the reaction cyclo[C(CC)CCH(O)CHCHCH]* + O* → cyclo[C(CC)CCH(O)CCHCH]* + OH* on Mo(111) by r²SCAN+rVV10//rev-vdW-DF2 (remark: the same calculation in rev-vdW-DF2 missed its lab check) → activation energy relative to the separately adsorbed reactants 1.82 eV
the reaction N2H4* + O* → NH2NH* + OH* on Ru(10-15) by RPBE//rev-vdW-DF2 (remark: the barrier may be too low, as DFT didn't follow the whole path) → activation energy relative to the separately adsorbed reactants 0.89 eV